DFT results

α-cristobalite SiO2(101) with 4.9 Q3 silanols per nm², etch step (*O)3Si(OH) + HBr(g) → (*O)3SiBr + H2O(g) (HBr replacing OH), 1.63 nm² slab cell | transition-state theory on HSE06-D3(BJ)//r2SCAN+rVV10 (remark: r2SCAN+rVV10 missed its lab check on barriers) | log10 of the rate of passing over the activation barrier in s⁻¹ per available site, gas reactant at 1 Torr, 25 °C -9.8 | log10 of the rate of passing over the activation barrier in s⁻¹ per available site, gas reactant at 1 Torr, 250 °C -4.6 | log10 of the rate of passing over the activation barrier in s⁻¹ per available site, gas reactant at 1 Torr, 600 °C -1.7 | log10 of the rate constant (s⁻¹) from the adsorbed state at 25 °C -6.1 | log10 of the rate constant (s⁻¹) from the adsorbed state at 250 °C 2.0 | log10 of the rate constant (s⁻¹) from the adsorbed state at 600 °C 6.2
amorphous InGaZnO4 with a low mass density of 4.75 g cm⁻³, O atom (bonded to 2 Ga and 1 Zn; 2.67 Å from the defect) at interstitial H (charge -1; as a hydroxyl; nearest metals Ga at 2.3 Å, Zn at 2.5 Å, Ga at 2.7 Å, Ga at 2.8 Å and Zn at 3.0 Å) | HSE06 on r2SCAN geometries (remark: such values missed their lab check; a learned potential made the glass; it may ionize in a larger cell; metals trap two of the electrons, and in HSE06 such forms are almost never as stable as charge +1; includes a lasting rearrangement of the glass) | nuclear quadrupole coupling constant C_Q of ¹⁷O 5.04 MHz
CH4 adsorbed on the hydroxylated monoclinic HfO2 (001) surface (7.6 bridging OH/nm²), molecular adsorption, coverage 0.95 nm⁻² | r2SCAN+rVV10 (remark: not checked against measurements) | ΔE_ads (negative means binding) -0.24 eV